## CaO [I4/mmm, tetragonal], Y_{Ca} center, +3% biaxial strain in the (001) plane, 1/16 doping
PBE results
a-axis length: 3.524 Å
unit-cell edge length c: 4.738 Å
average distance from the dopant site to its 6 nearest neighbors: 2.363 Å
relative change in mean atomic volume: -0.251 %

## Ga3Al3As3SbP2 [P31m], Si substituting for Ga, 1 in 9
r2SCAN results
a-axis length: 6.933 Å
unit-cell edge length c: 6.542 Å
average distance from the dopant site to its 4 nearest neighbors: 2.407 Å
relative change in mean atomic volume: -0.084 %